Ti2W2C3 in No. 12, (001) face, 5.1 Å film by r2SCAN -> calculated energy band gap 0.00 eV